DFT results

We ran SCAN+rVV10 on Zr2N2O (I4/mmm, #139) (+3% isotropic strain within the (100) plane) (remark: doubtful) and found that its harmonic average of the effective mass of holes over crystal directions is 0.642 m0.
We ran DFT (LDA) on Li4HF3 (Pm-3m, #221) and found that its harmonic average of the effective mass of holes over crystal directions is 1.830 m0, its Hill shear modulus is 56.38 GPa, its Hill Young's modulus EH is 135.4 GPa, its c11 is 145.5 GPa and its c12 is 40.38 GPa.
We ran SCAN+rVV10 on AlInO3 (R3c, #161) (-0.5% isotropic strain within the (0001) plane) and found that its harmonic average of the effective mass of holes over crystal directions is 2.461 m0, its E_strained − E_unstrained is 1.053 meV per atom and its half-trace of the in-plane stress tensor (compression negative) is -2.602 GPa.
We ran SOGGA on CaZnAsI (R-3m) and found that its harmonic average of the effective mass of holes over crystal directions is 0.268 m0.
We ran mTASK on LiSrSeF (P4/nmm, #129) (remark: doubtful) and found that its harmonic average of the effective mass of holes over crystal directions is 0.955 m0.
We ran TASK on GaSrBO4 (Pnma, #62) and found that its harmonic average of the effective mass of holes over crystal directions is 1.969 m0.
When RbCsH2Cl4 (I422, #97) (P = 1 GPa) is calculated with DFT (LDA) (remark: doubtful), the harmonic average of the effective mass of holes over crystal directions is 1.307 m0.
When Be4CsAs3 (P4/mmm, #123) (-3% uniaxial deformation along [001]) is calculated with DFT (r2SCAN), the harmonic average of the effective mass of holes over crystal directions is 0.277 m0, the E_strained − E_unstrained is 4.033 meV per atom and the σ_uniaxial (tensile > 0) is -2.240 GPa.